DFT results

formula  case  method  remark  core-level N 1s binding-energy shift (relative to N bonded to 2 C in gaseous pyridine) [eV]
(111)-oriented bixbyite In2O3 with a bare surface  N atom (bonded to 2 C, and to In of the surface) of intact adsorbed pyridine, adsorbate coverage of 0.56 per nm²  PBEsol ΔSCF on r2SCAN+rVV10 geometries  not checked against measurements  0.43